Calculated properties

- 2H-WS$_2$ (space group P6$_3$/mmc, #194), magnesium at the tungsten position, substituted fraction x = 1/8: r2SCAN+D3(BJ) (remark: doubtful) net μ$_{spin}$ per cell 0.312 μ_B, largest on-site spin moment 0.065 μ_B
- CdSiP$_2$ chalcopyrite, titanium at the cadmium position, substituted fraction x = 1/10: PBEsol+SOC net μ$_{spin}$ per cell 2 μ_B, largest on-site spin moment 1.246 μ_B, magnitude of the largest atomic orbital magnetic moment 0.022 μ_B
- HfPtS$_2$Se$_2$ (space group P$\bar{3}$m1, #164), antimony at the selenium position, substituted fraction x = 1/8: rev-vdW-DF2 (remark: doubtful: the moment doesn't fit the electron count, so bands are partly filled on this k-mesh) net μ$_{spin}$ per cell 0.881 μ_B, largest on-site spin moment 0.229 μ_B
- AgInGeS4 (space group I-4), point defect Cl_S, 1 out of 20: DFT-r2SCAN net μ$_{spin}$ per cell 1 μ_B, largest on-site spin moment 0.231 μ_B
- Mn3Sn2S2 (space group R-3m), neutral Sn vacancy (6-fold site), 28-atom cell: DFT-PBEsol net μ$_{spin}$ per cell 23.98 μ_B, largest on-site spin moment 2.047 μ_B
- paramontroseite VO$_2$, hydrogen at the oxygen position (site 1 of 2), substituted fraction x = 1/16: HISS net μ$_{spin}$ per cell 9 μ_B, largest on-site spin moment 1.498 μ_B
- MgAuF$_5$ (space group P$\bar{1}$, #2), neutral vacant gold site, 28-atom supercell: WC net μ$_{spin}$ per cell 1 μ_B, largest on-site spin moment 0.535 μ_B
- stannite Cu2GeS4Zn (space group I-42m, No. 121), Ni replacing Cu, 1 out of 10: DFT-PBEsol net μ$_{spin}$ per cell 0.979 μ_B, largest on-site spin moment 0.542 μ_B